KPbSbBr6 (P-31c, no. 163); r2SCAN shifted to the HSE06 gap with spin–orbit coupling; direct-transition absorption onset at α = 1 × 10⁴ cm⁻¹: 3.13 eV; calculated absorption edge offset above Eg: 0.05 eV; direct-transition absorption onset at α = 10 × 10⁴ cm⁻¹: 3.39 eV; coefficient of direct absorption for 589 nm light: 0.00 per μm; ideal solar conversion efficiency of a 0.5 micron thick PV cell without phonon-assisted absorption: 3.3 %
Y2Ti2O7 (C2/m); r2SCAN shifted to the HSE06 gap; direct-transition absorption onset at α = 1 × 10⁴ cm⁻¹: 5.74 eV; calculated absorption edge offset above Eg: 0.08 eV; direct-transition absorption onset at α = 10 × 10⁴ cm⁻¹: 5.81 eV; coefficient of direct absorption for 589 nm light: 0.00 per μm; ideal solar conversion efficiency of a 0.5 micron thick PV cell without phonon-assisted absorption: 0.0 %
Nd2O2Se (P-3m1, no. 164); r2SCAN shifted to the HSE06 gap (remark: 4f levels left out); direct-transition absorption onset at α = 1 × 10⁴ cm⁻¹: 4.08 eV; calculated absorption edge offset above Eg: 0.95 eV; direct-transition absorption onset at α = 10 × 10⁴ cm⁻¹: 4.57 eV; coefficient of direct absorption for 589 nm light: 0.00 per μm; ideal solar conversion efficiency of a 0.5 micron thick PV cell without phonon-assisted absorption: 0.0 %
Dy(NO3)3 (P21/c); r2SCAN+rVV10 shifted to the HSE06 gap (remark: 4f levels left out); direct-transition absorption onset at α = 1 × 10⁴ cm⁻¹: 5.54 eV; calculated absorption edge offset above Eg: 0.19 eV; direct-transition absorption onset at α = 10 × 10⁴ cm⁻¹: 5.95 eV; coefficient of direct absorption for 589 nm light: 0.00 per μm; ideal solar conversion efficiency of a 0.5 micron thick PV cell without phonon-assisted absorption: 0.0 %
Li4TiO4 (Cmcm, no. 63); r2SCAN shifted to the HSE06 gap; direct-transition absorption onset at α = 1 × 10⁴ cm⁻¹: 6.61 eV; calculated absorption edge offset above Eg: 0.15 eV; direct-transition absorption onset at α = 10 × 10⁴ cm⁻¹: 6.76 eV; coefficient of direct absorption for 589 nm light: 0.00 per μm; ideal solar conversion efficiency of a 0.5 micron thick PV cell without phonon-assisted absorption: 0.0 %
Ba2OF2 (Ibam, no. 72); r2SCAN shifted to the HSE06 gap; direct-transition absorption onset at α = 1 × 10⁴ cm⁻¹: 5.04 eV; calculated absorption edge offset above Eg: 0.22 eV; direct-transition absorption onset at α = 10 × 10⁴ cm⁻¹: 6.07 eV; coefficient of direct absorption for 589 nm light: 0.00 per μm; ideal solar conversion efficiency of a 0.5 micron thick PV cell without phonon-assisted absorption: 0.0 %
BaCu(SeO3)2 (C2/c, no. 15); r2SCAN shifted to the HSE06 gap; direct-transition absorption onset at α = 1 × 10⁴ cm⁻¹: 4.10 eV; calculated absorption edge offset above Eg: 0.03 eV; direct-transition absorption onset at α = 10 × 10⁴ cm⁻¹: 4.11 eV; coefficient of direct absorption for 589 nm light: 0.00 per μm; ideal solar conversion efficiency of a 0.5 micron thick PV cell without phonon-assisted absorption: 0.0 %
Rb3Na3CaBr8 (R-3m, no. 166); r2SCAN+rVV10 shifted to the HSE06 gap; direct-transition absorption onset at α = 1 × 10⁴ cm⁻¹: 5.53 eV; calculated absorption edge offset above Eg: 0.03 eV; direct-transition absorption onset at α = 10 × 10⁴ cm⁻¹: 6.38 eV; coefficient of direct absorption for 589 nm light: 0.00 per μm; ideal solar conversion efficiency of a 0.5 micron thick PV cell without phonon-assisted absorption: 0.0 %
TlUCl6 (C2/m, no. 12); r2SCAN+U shifted to the HSE06 gap; direct-transition absorption onset at α = 1 × 10⁴ cm⁻¹: 3.89 eV; calculated absorption edge offset above Eg: 0.29 eV; direct-transition absorption onset at α = 10 × 10⁴ cm⁻¹: 4.06 eV; coefficient of direct absorption for 589 nm light: 0.00 per μm; ideal solar conversion efficiency of a 0.5 micron thick PV cell without phonon-assisted absorption: 0.1 %
K3HgMn2Cl9 (P-3m1, no. 164); r2SCAN+U+rVV10 shifted to the HSE06 gap; direct-transition absorption onset at α = 1 × 10⁴ cm⁻¹: 2.99 eV; calculated absorption edge offset above Eg: 0.17 eV; direct-transition absorption onset at α = 10 × 10⁴ cm⁻¹: 3.83 eV; coefficient of direct absorption for 589 nm light: 0.00 per μm; ideal solar conversion efficiency of a 0.5 micron thick PV cell without phonon-assisted absorption: 4.7 %
AlVO4 (P-1, no. 2); r2SCAN shifted to the HSE06 gap; direct-transition absorption onset at α = 1 × 10⁴ cm⁻¹: 4.82 eV; calculated absorption edge offset above Eg: 0.10 eV; direct-transition absorption onset at α = 10 × 10⁴ cm⁻¹: 4.99 eV; coefficient of direct absorption for 589 nm light: 0.00 per μm; ideal solar conversion efficiency of a 0.5 micron thick PV cell without phonon-assisted absorption: 0.0 %
Ni(BF4)F (C2/c); r2SCAN+U shifted to the HSE06 gap; direct-transition absorption onset at α = 1 × 10⁴ cm⁻¹: 6.42 eV; calculated absorption edge offset above Eg: 0.61 eV; direct-transition absorption onset at α = 10 × 10⁴ cm⁻¹: 7.31 eV; coefficient of direct absorption for 589 nm light: 0.00 per μm; ideal solar conversion efficiency of a 0.5 micron thick PV cell without phonon-assisted absorption: 0.0 %
Sr2PO3N (Pnma, no. 62); r2SCAN shifted to the HSE06 gap; direct-transition absorption onset at α = 1 × 10⁴ cm⁻¹: 5.78 eV; calculated absorption edge offset above Eg: 0.53 eV; direct-transition absorption onset at α = 10 × 10⁴ cm⁻¹: 6.41 eV; coefficient of direct absorption for 589 nm light: 0.00 per μm; ideal solar conversion efficiency of a 0.5 micron thick PV cell without phonon-assisted absorption: 0.0 %
Li4TiSnO6 (C2, no. 5); r2SCAN shifted to the HSE06 gap; direct-transition absorption onset at α = 1 × 10⁴ cm⁻¹: 5.11 eV; calculated absorption edge offset above Eg: 0.16 eV; direct-transition absorption onset at α = 10 × 10⁴ cm⁻¹: 5.17 eV; coefficient of direct absorption for 589 nm light: 0.00 per μm; ideal solar conversion efficiency of a 0.5 micron thick PV cell without phonon-assisted absorption: 0.0 %
CsTlMgBr6 (P312, no. 149); r2SCAN+rVV10 shifted to the HSE06 gap; direct-transition absorption onset at α = 1 × 10⁴ cm⁻¹: 2.83 eV; calculated absorption edge offset above Eg: 0.05 eV; direct-transition absorption onset at α = 10 × 10⁴ cm⁻¹: 3.07 eV; coefficient of direct absorption for 589 nm light: 0.00 per μm; ideal solar conversion efficiency of a 0.5 micron thick PV cell without phonon-assisted absorption: 6.6 %
Rb4ICl3 (I4/mmm); r2SCAN+rVV10 shifted to the HSE06 gap; direct-transition absorption onset at α = 1 × 10⁴ cm⁻¹: 5.53 eV; calculated absorption edge offset above Eg: 0.08 eV; direct-transition absorption onset at α = 10 × 10⁴ cm⁻¹: 6.43 eV; coefficient of direct absorption for 589 nm light: 0.00 per μm; ideal solar conversion efficiency of a 0.5 micron thick PV cell without phonon-assisted absorption: 0.0 %
RbGaAs2O7 (P-1, no. 2); r2SCAN shifted to the HSE06 gap; direct-transition absorption onset at α = 1 × 10⁴ cm⁻¹: 5.53 eV; calculated absorption edge offset above Eg: 0.54 eV; direct-transition absorption onset at α = 10 × 10⁴ cm⁻¹: 6.26 eV; coefficient of direct absorption for 589 nm light: 0.00 per μm; ideal solar conversion efficiency of a 0.5 micron thick PV cell without phonon-assisted absorption: 0.0 %
C4H14Cl2N2O (C2/c, no. 15); r2SCAN+rVV10 shifted to the HSE06 gap; direct-transition absorption onset at α = 1 × 10⁴ cm⁻¹: 6.87 eV; calculated absorption edge offset above Eg: 0.08 eV; direct-transition absorption onset at α = 10 × 10⁴ cm⁻¹: 7.19 eV; coefficient of direct absorption for 589 nm light: 0.00 per μm; ideal solar conversion efficiency of a 0.5 micron thick PV cell without phonon-assisted absorption: 0.0 %
RaNiCm2O5 (Immm, no. 71); r2SCAN+U shifted to the HSE06 gap; direct-transition absorption onset at α = 1 × 10⁴ cm⁻¹: 4.14 eV; calculated absorption edge offset above Eg: 0.41 eV; direct-transition absorption onset at α = 10 × 10⁴ cm⁻¹: 4.56 eV; coefficient of direct absorption for 589 nm light: 0.00 per μm; ideal solar conversion efficiency of a 0.5 micron thick PV cell without phonon-assisted absorption: 0.0 %
C7H5N3O2 (P-1); r2SCAN+rVV10 shifted to the HSE06 gap; direct-transition absorption onset at α = 1 × 10⁴ cm⁻¹: 3.52 eV; calculated absorption edge offset above Eg: 0.07 eV; direct-transition absorption onset at α = 10 × 10⁴ cm⁻¹: 3.69 eV; coefficient of direct absorption for 589 nm light: 0.00 per μm; ideal solar conversion efficiency of a 0.5 micron thick PV cell without phonon-assisted absorption: 1.2 %
Li2CaPaF8 (I-4, no. 82); r2SCAN shifted to the HSE06 gap; direct-transition absorption onset at α = 1 × 10⁴ cm⁻¹: 4.02 eV; calculated absorption edge offset above Eg: 0.65 eV; direct-transition absorption onset at α = 10 × 10⁴ cm⁻¹: 5.98 eV; coefficient of direct absorption for 589 nm light: 0.00 per μm; ideal solar conversion efficiency of a 0.5 micron thick PV cell without phonon-assisted absorption: 0.2 %
C9H11N3O3S2 (P-1); r2SCAN+rVV10 shifted to the HSE06 gap; direct-transition absorption onset at α = 1 × 10⁴ cm⁻¹: 4.21 eV; calculated absorption edge offset above Eg: 0.07 eV; direct-transition absorption onset at α = 10 × 10⁴ cm⁻¹: 4.23 eV; coefficient of direct absorption for 589 nm light: 0.00 per μm; ideal solar conversion efficiency of a 0.5 micron thick PV cell without phonon-assisted absorption: 0.0 %
NaGa(TeO3)2 (Pbca); r2SCAN shifted to the HSE06 gap; direct-transition absorption onset at α = 1 × 10⁴ cm⁻¹: 4.55 eV; calculated absorption edge offset above Eg: 0.19 eV; direct-transition absorption onset at α = 10 × 10⁴ cm⁻¹: 4.80 eV; coefficient of direct absorption for 589 nm light: 0.00 per μm; ideal solar conversion efficiency of a 0.5 micron thick PV cell without phonon-assisted absorption: 0.0 %
CuAlGeS4 (I-4, no. 82); r2SCAN shifted to the HSE06 gap; direct-transition absorption onset at α = 1 × 10⁴ cm⁻¹: 3.22 eV; calculated absorption edge offset above Eg: 0.25 eV; direct-transition absorption onset at α = 10 × 10⁴ cm⁻¹: 3.39 eV; coefficient of direct absorption for 589 nm light: 0.00 per μm; ideal solar conversion efficiency of a 0.5 micron thick PV cell without phonon-assisted absorption: 2.5 %